First-principles data

According to DFT-PBEsol, the Ta-Au compound TaAu5 (Amm2) has a density of states N(E) averaged over approximately EF ± 0.2 eV of 0.439 states/eV per atom, a Voigt–Reuss–Hill shear modulus of 42.01 GPa, a modulus of elasticity (Hill average) of 117.2 GPa, a Voigt-Reuss-Hill Poisson ratio ν_VRH of 0.396, a polycrystalline P-wave velocity of 3.579 km s⁻¹ and a polycrystalline shear wave velocity of 1.488 km s⁻¹.
According to r2SCAN+SOC, a neutral lanthanum monovacancy in rock-salt lanthanum monosulfide (32-atom supercell) has a density of states N(E) averaged over approximately EF ± 0.4 eV of 0.513 states/eV per atom.
At the DFT-r2SCAN level, a (100)-oriented surface of Rh-Ni compound Rh3Ni7 (C2/m) (12.7-Å-thick slab) shows a density of states N(E) averaged over approximately EF ± 0.2 eV of 1.184 states/eV per atom, a DOS spin polarization near EF of -69.77 % and a maximum site-projected spin moment of 1.092 Bohr magnetons.
According to DFT-r2SCAN, Na2TiTeO6 (R-3) has a formation energy from the elements of -2.11 eV atom⁻¹.
At the DFT-r2SCAN level, the neutral zinc self-interstitial in hafnium zinc antimonide Hf5ZnSb3 (P6_3/mcm) (36-atom simulation cell, with respect to the elemental phases) shows an E_form of 4.40 eV.
According to mBEEF, a neutral Na vacancy in NaGdS2 (R-3m) (28-atom cell, from the pure elements) (remark: doubtful: it includes the strain energy of another functional's geometry) has an E_form of 3.83 eV.
According to r2SCAN+rVV10, boron replacing nitrogen (next to 3 Hf and 3 Nb) in hafnium titanium niobium nitride HfTiNbN3 (P3m1) (site fraction 1/27) (remark: doubtful: the result may have an error that comes from the set-up or the analysis) has a density of states N(E) averaged over approximately EF ± 0.4 eV of 0.353 states/eV per atom.
At the DFT-PBEsol level, the Ag2GeSiS4(010) surface (Pmn2_1) (12.8-Å-thick slab) shows a surface formation energy of 0.23 J/m2.
According to PET-OMat-S (machine-learned potential), the Co-Cu compound Co4Cu3 (R-3m) (remark: without LO-TO splitting) has a highest phonon wavenumber at q = 0 (without LO–TO splitting) of 294 1/cm.
At the DFT-r2SCAN level, cadmium replacing lithium in Li2Cu2TeO6 (C2/m) (site fraction 1/8) (remark: doubtful) shows a net μ_spin per cell of 0.064 Bohr magnetons and a maximum site-projected spin moment of 0.619 Bohr magnetons.
According to DFT-HSE06, Sb substituting for Ge (site 1 of 5) in Sn5Ge5Si2 (P3m1) (1 in 15) (remark: doubtful: it includes the strain energy of another functional's geometry) has a substitution energy E_sub of 0.75 eV.
At the SG4 level, a (10-10)-oriented surface of Pd-Al-Sn compound Pd6AlSn2 (P-62m) (6.1-Å-thick slab) shows a vacuum work function of 4.57 eV.
According to DFT-PBEsol, a neutral Cu-on-Zr antisite in ZrCuGaGe (P4/nmm) (32-atom cell, from the pure elements) has an E_form of 2.93 eV.
At the HSE12s level, a (11-20)-oriented surface of Zr-Ga compound Zr2Ga (P6_3/mmc) (9.6-Å-thick slab) shows a density of states N(E) averaged over approximately EF ± 0.2 eV of 0.851 states/eV per atom.
According to r2SCAN+D3(BJ), a (010)-oriented surface of Ta-Nb-W compound Ta2NbW3 (Cmmm) (6.8-Å-thick slab) has a density of states N(E) averaged over approximately EF ± 0.2 eV of 0.926 states/eV per atom.
According to DFT-HSE06, a (001)-oriented surface of Pd-Ag compound Pd5Ag2 (C2/c) (7.1-Å-thick slab) (remark: doubtful: it includes the strain energy of another functional's geometry) has a surface formation energy of 1.40 J/m2.
According to CHGNet 0.3.0 (machine-learned potential), the lanthanum manganese gallium oxide La2MnGaO6 (R-3) has a Γ-point frequency of the computational cell's topmost phonon branch of 714.9 1/cm.
At the SevenNet-0 (machine-learned potential) level, a neutral tungsten monovacancy (next to 3 S and 3 Te) in W2STe3 (Pmn2_1) (24-atom simulation cell, with respect to the elemental phases) (remark: doubtful: it includes the strain energy of another functional's geometry) shows an E_form of 2.29 eV.
At the MACE-MPA-0 (machine-learned potential) level, sulfur replacing carbon in 211 MAX phase Nb2AlC (site fraction 1/8) shows a substitution energy E_sub of 1.33 eV.
At the DFT-PBEsol level, the V-Rh-Pt compound V3Rh2Pt3 (Pm) shows an average volume per atom of 13.7 A^3/atom.
At the HISS level, a (100)-oriented surface of indium bismuth telluride In3BiTe4 (I4/mmm) (15.6-Å-thick slab) shows a vacuum work function of 4.43 eV.
At the TASK level, a (001)-oriented film of sodium monophosphide (NaP) (thickness ≈ 10 Å, Li substituted for the outermost Na) shows an ionization potential of 3.44 eV.
According to HISS, the (100) surface of BaCuCrAs2 (I-4m2) (8.1 Å film) has a density of states N(E) averaged over approximately EF ± 0.2 eV of 0.183 states/eV per atom, a DOS spin polarization near EF of 98.44 % and a maximum site-projected spin moment of 3.484 Bohr magnetons.
At the DFT-r2SCAN level, a neutral Se vacancy in GeSe2 (I-42d) (30-atom cell) shows a mean radial shift ⟨Δr⟩ of the defect's first neighbours (negative if inward) of -0.389 Å and a largest host-atom relaxation distance of 0.600 Å.